Within SG4, ZnCd₃Sb₄P₄ in P1 is found to have an energy of mixing from CdSbP and ZnSbP in the C2 structure of -0.277 meV/atom.